Computed values

## cesium potassium calcium arsenide CsKCa2As2 (No. 99), at the lattice parameters of CsKCa2P2
HSE results
calculated minimum vertical band gap: 2.322 eV

## C40 NbGe2
HSE results
remark: without LO-TO splitting
ω_max(Γ): 268 cm⁻¹